Task: estimate the DFT-HSE06 result for a copper interstitial defect in zinc blende indium arsenide (charge state +1) (remark: rough, as an atom is too loosely held to be harmonic).
Answer: stretching force constant between Cu and As (the 3 nearest As) 2.0 eV/Å², stretching force constant between Cu and In (the 3 nearest In) 1.6 eV/Å² and stretching force constant between Cu and As (the 4th nearest As) -0.2 eV/Å²